First-principles data

Sr2AgBiO6 (P21/c) by DFT (r2SCAN) → electron effective mass along [010] 1.9 mₑ, me* (11° from a*) 5.7 mₑ, me* (11° from [001]) 7.8 mₑ
perovskite calcium manganese oxide (No. 62) by r2SCAN+U → effective electron mass in the c direction 0.52 mₑ, electron m* (∥ a) 0.54 mₑ, electron effective mass along [010] 0.88 mₑ